crystal  space group  system  functional  net spin moment of the cell [μB]  largest spin moment on one atom [μB]
Ba₂SrV₂O₈  R-3m  neutral point defect Oᵢ, supercell size: 26 atoms  HLE17  2.001  1.235